LuTi2Ga4 (space group I4/mmm) (+2.4% uniaxial strain along [001]) was studied in LDA, where its N(E) within ~0.2 eV of E_F equals 0.859 states/eV per atom.

Within MS-B86bl, orthorhombic Ag2TiSe3 (space group Imm2) is found to have a volume of 26 Å^3/atom.